| Formula | Symmetry | Case | Functional | Result |
|---|---|---|---|---|
| Mo₃O₁₂W | Pm, No. 6 | +2.4% biaxial strain parallel to (001) | rVV10 | strain-induced change in total energy 9.972 meV atom⁻¹; ⟨σ∥⟩ (tension positive) 4.876 GPa |
| wurtzite magnesium oxide | P6₃mc, No. 186 | +2% biaxial strain parallel to (101̄0) | PBE+D3(BJ) | strain-induced change in total energy 4.323 meV atom⁻¹; ⟨σ∥⟩ (tension positive) 2.920 GPa |
| MoNbO₅ | Amm2, No. 38 | -1.5% [001] uniaxial strain, lateral dimensions fixed | SevenNet-0 (machine-learned potential) | strain-induced change in total energy 2.676 meV atom⁻¹; longitudinal stress in uniaxial tension (+) or compression (−) -4.077 GPa |
| SiO2 | P1 | +0.5% biaxial strain in the (001) plane | non-SCC DFTB (tight binding) | strain-induced change in total energy 0.202 meV atom⁻¹; ⟨σ∥⟩ (tension positive) 0.431 GPa |
| zirconium titanate | Pmn2₁, No. 31 | +2.25% shear, axes [100] and [010] | DFT (r2SCAN) | strain-induced change in total energy 0.590 meV atom⁻¹; shear stress σs 0.443 GPa |
| N₆Nb₃Ta₂Zr | Cm, No. 8 | uniaxially strained by -0.75% along [001] | PET-MAD-S 1.6 (machine-learned potential) | strain-induced change in total energy 0.862 meV atom⁻¹; longitudinal stress in uniaxial tension (+) or compression (−) -3.372 GPa |
| S₇SeSn₃Ti | P3m1, No. 156 | uniaxially strained by -2.4% along [11̄00] | PET-OMat-S+D3(BJ) (machine-learned potential) | strain-induced change in total energy 4.639 meV atom⁻¹; longitudinal stress in uniaxial tension (+) or compression (−) -2.808 GPa |
| Ge₂O₆Ti | C2, No. 5 | +0.75% biaxial strain parallel to (001) | PET-MAD-S 1.6 (machine-learned potential) | strain-induced change in total energy 0.257 meV atom⁻¹; ⟨σ∥⟩ (tension positive) 0.367 GPa |